## Al2MgO4 spinel (space group Fd-3m, #227), Pd replacing Mg (PdMg)
r2SCAN results
remark: the spin is unsure
local moment on the Pd atom (charge +3, in its PAW sphere): 0.53 μB
local moment on the Pd atom (charge +2, in its PAW sphere): 1.06 μB
local moment on the Pd atom (charge +1, in its PAW sphere): 1.67 μB
local moment on the Pd atom (charge 0, in its PAW sphere): 1.36 μB
local moment on the Pd atom (charge -1, in its PAW sphere): 0.78 μB